First-principles data

Within rev-vdW-DF2, the band of the antisymmetric deformation of CH3 bonded to C (2 modes per cell) at the reacting site after the step Ge-H* + Hf(NEtMe)4 → Ge-NEtMe* + HfH(NEtMe)3 on 2×1-reconstructed (100) face of germanium with one hydrogen atom chemisorbed on every dimer atom (lateral cell size 1.3 nm²) (remark: not checked against measurements; the product may have lower forms) is found to have an infrared intensity (per cell, field normal to the surface) of 3.6 km/mol.
The band of the Ti-Cl stretch of Cl bonded to Ti (mixed with the antisymmetric Hf-O stretch of O bonded to three Hf and Ti; antisymmetric Hf-O stretch of OH bonded to two Hf; one mode per cell) at the reacting site after the step O-H* + TiCl4 → O-TiCl3* + HCl on hydroxylated m-HfO₂(1̄11) with 2.3 terminal and 2.3 bridging OH groups per nm² (lateral cell size 1.3 nm²) was studied in PBEsol (remark: not checked against measurements; the product may have lower forms; less sure, as it couples to atoms that were held), where its infrared intensity (per cell, field normal to the surface) equals 35 km/mol.
The band of the rock of CH2 bonded to C and N (mixed with the rock of CH2 bonded to two C; the highest in wavenumber of 4 such; one mode per cell) at the reacting site after the step O-H* + SiMe3(NC4H8) → O-SiMe2(NC4H8)* + CH4 on alpha-cristobalite SiO₂ (101) surface carrying 4.9 × 10¹⁴ single silanols/cm² (lateral cell size 1.6 nm²) was studied in PBEsol (remark: not checked against measurements; the product may have lower forms; rough, from few k-points), where its infrared intensity (per cell, summed over both in-plane directions) equals 1.8 km/mol.
Within PBEsol, the band of the antisymmetric N-C stretch of CH3 bonded to N (the highest in wavenumber of 3 such; one mode per cell) at the reacting site after the step Ti(NMe2)4 → Ti(NMe2)3* + NMe2* on clean (0001) surface of ruthenium (lateral cell size 1.0 nm²) (remark: not checked against measurements; the product may have lower forms) is found to have an infrared intensity (per cell, field normal to the surface) of 3.9 km/mol.
The band of the torsion of OH bonded to Ga (one mode per cell) at the reacting site before the step O-H* + SiH3(NiPr2) → O-SiH3* + HNiPr2 on amorphous InGaZnO4 with 6.9 OH per nm² (1.2 nm² cell) was studied in rev-vdW-DF2 (remark: not checked against measurements; one small patch, and a learned potential made the glass), where its infrared intensity (per cell, field normal to the surface) equals 16 km/mol.
Within rev-vdW-DF2, the band of the Al-O stretch of OH bonded to two Al (mixed with the rock of CH3 bonded to Si; antisymmetric Si-C stretch of CH3 bonded to Si; one mode per cell) at the reacting site before the step O-SiMe3* + ZnEt2 → O-ZnEt* + SiMe3Et (earlier: SiMe3(NMe2) binds at O-H and loses NMe2 as HNMe2) on hydroxylated (0001) surface of α-Al₂O₃ at a bridging OH coverage of 15.3 nm⁻² (lateral cell size 1.4 nm²) (remark: not checked against measurements) is found to have an infrared intensity (per cell, field normal to the surface) of 18 km/mol.
Within r²SCAN+rVV10, the band of the wag of NH2 bonded to Hf and Si (the 3rd highest in wavenumber of 3 such; one mode per cell) at the reacting site after the step N-H* + HfCl4 → N-HfCl3* + HCl on β-Si₃N₄(0001) (NH₂: 6.0 nm⁻², NH: 6.0 nm⁻²) (lateral cell size 1.5 nm²) (remark: not checked against measurements; the product may have lower forms; less sure, as it couples to atoms that were held) is found to have an infrared intensity (per cell, field normal to the surface) of 13 km/mol.
The band of the antisymmetric N-H stretch of weakly hydrogen-bonded NH2 bonded to Al (2 modes per cell) at the reacting site after the step N-H* + N-Hf(NH2)3* → (N)2Hf(NH2)2* + NH3 (earlier: HfCl4 binds at N-H and loses Cl as HCl, then NH3 replaces the grafted group's Cl with NH2, releasing HCl (three times)) on (101̄0) surface of AlN with one NH₂ group bonded to each outermost aluminum and one hydrogen atom to each outermost nitrogen (lateral cell size 0.9 nm²) was studied in PBEsol (remark: not checked against measurements; the product may have lower forms; rough, from few k-points), where its infrared intensity (per cell, summed over both in-plane directions) equals 270 km/mol.
Within rev-vdW-DF2, the band of the C-H stretch of CH3 bonded to Mo and Si (the 3rd highest in wavenumber of 3 such; one mode per cell) at the reacting site before the step F* + SiMe3* → SiMe3F (earlier: SiMe3F dissociates at its bond to F) on clean (110) surface of molybdenum (lateral cell size 1.1 nm²) (remark: not checked against measurements) is found to have an infrared intensity (per cell, field normal to the surface) of 0.3 km/mol.
Within PBEsol, the band of the Si-C stretch of CH2 bonded to C and Si (one mode per cell) at the reacting site after the step Si-H* + Si(nPr)Cl3 → Si-Si(nPr)Cl2* + HCl on 2×1-reconstructed (100) face of silicon with one hydrogen atom chemisorbed on every dimer atom (lateral cell size 1.2 nm²) (remark: not checked against measurements; the product may have lower forms; rough, from few k-points) is found to have an infrared intensity (per cell, summed over both in-plane directions) of 62 km/mol.
Within PBEsol, the band of the symmetric C-H stretch of CH2 bonded to C and Ir (one mode per cell) at the reacting site after the step ZnEt* → Zn* + Et* (earlier: ZnEt2 dissociates at its bond to Et) on clean (111) surface of iridium (lateral cell size 1.0 nm²) (remark: not checked against measurements; the product may have lower forms) is found to have an infrared intensity (per cell, field normal to the surface) of 0.9 km/mol.
The band of the symmetric C-H stretch of CH2 bonded to C and Ru (2 modes per cell) at the reacting site after the step Ru(dmbd)(CO)3 → Ru(dmbd)(CO)2* + CO* (dmbd = 2,3-dimethylbutadiene) on clean (110) surface of tungsten (lateral cell size 1.1 nm²) was studied in PBEsol (remark: not checked against measurements; the product may have lower forms), where its infrared intensity (per cell, field normal to the surface) equals 4.7 km/mol.
The band of the symmetric Ge-F stretch of F bonded to two Ge (6 modes per cell) on fluorinated rutile GeO2(110), with 5.6 terminal F and 5.6 bridging F per nm² (lateral cell size 1.1 nm²) was studied in PBEsol (remark: not checked against measurements; rough, from few k-points), where its infrared intensity (per cell, summed over both in-plane directions) equals 0.0 km/mol.
Within PBEsol, the band of the bend of OH bonded to three Y (the higher in wavenumber of 2 such; one mode per cell) at the reacting site before the step O-H* + SiMe3(NMe2) → O-SiMe3* + HNMe2 on hydroxylated bixbyite-type Y₂O₃(111) (3.1 bridging OH nm⁻²) (lateral cell size 1.9 nm²) (remark: not checked against measurements) is found to have an infrared intensity (per cell, field normal to the surface) of 0.4 km/mol.